DFT results

free-standing 2H-WSe2 monolayer with an adsorbed Ge atom
functional: HSE06 hybrid DFT
remark: such sites, shapes and spins missed their lab check
Ge height above the top atomic layer in charge state +1: 1.98 angstrom
Bader charge on Ge (q = +1): 0.58 e
total spin moment, charge state 0: 2 Bohr magnetons
separation between the Ge atom and its closest neighbour, Se, for q = 0: 2.50 angstrom
Ge height above the top atomic layer in charge state 0: 2.47 angstrom
Bader charge on Ge (q = 0): 0.12 e